Q: What does PBEsol give for Sc2RuCo3 in R-3m (remark: doubtful: two programs disagree under PBEsol)?
A: The magnetic moment is 0.3 μB/atom.